* Ba1 Bi1 In3 (I4mm): r2SCAN+rVV10 formation enthalpy -0.4 eV per atom
* Cu2 Ni1 S4 Sn1 (C2): DFT (r2SCAN) formation enthalpy -0.4 eV per atom
* Mo1 Na1 Rb1 S4 (P2₁/m): r2SCAN+rVV10 formation enthalpy -1.0 eV per atom
* Au1 In5 Rh6 (Cmmm): DFT (r2SCAN) formation enthalpy -0.4 eV per atom